HSE06 hybrid DFT gives InGa5B2N8 (space group #160) a computed direct band gap of 2.149 eV and a hole effective mass (harmonic mean over directions) of 0.706 m0.